DFT results

- triclinic Ag2CdSiS3Te (space group P1): r²SCAN average volume per atom 24.4 Å3/atom
- Ca3Y (space group P4/mmm): optB88-vdW (remark: doubtful: it includes the strain energy of another functional's geometry) energy relative to the P4/nmm phase 57.42 meV per atom
- Bi2O3 (space group P-421c), +1% uniaxial strain along [110]: r²SCAN calculated minimum direct band gap 2.027 eV [expt.: unstrained Bi2O3 (β, tetragonal, P-421c): band gap 2.58 eV]
- tetragonal Ti4O4TeS3 (space group I4mm): r2SCAN+D3(BJ) calculated minimum direct band gap 0.646 eV
- In2Al2Ga2Te5Se (space group Cm), +3% uniaxial strain along [010]: HSE06+D3 calculated minimum direct band gap 1.477 eV, strain energy 4.828 meV per atom, uniaxial normal stress (compression negative) 1.667 GPa
- tetragonal AgIn4AlSe8 (space group P-42m): HSE06 calculated bandgap 1.35 eV
- C6H3Cl2NO2 (space group P21/m), at 6 GPa: PBEsol+D3 (remark: doubtful: the result may have an error that comes from the set-up or the analysis) average electron effective mass 2.50 m0
- LiNbO3-type MgTiO3, [1-100] axis strained by +2.25%, remaining dimensions unchanged: HSE06 (remark: doubtful) average electron effective mass 1.80 m0